First-principles data

DFT-r2SCAN gives HfMoAl in Amm2 a formation energy from the elements of -0.36 eV atom⁻¹.